Simulation summary

crystal & space group & theory & calculated absorption threshold measured from the band-gap energy [eV] & direct absorption onset at α = 10 μm⁻¹ [eV] & absorption coefficient at 589 nm from direct transitions [per μm] & ideal solar conversion efficiency of a 0.5 micron thick PV cell without phonon-assisted absorption [%] \\
\hline
CaYCuS$_3$ & Cmcm & r²SCAN shifted to the HSE06 gap & 0.70 & 3.98 & 0.00 & 5.9 \\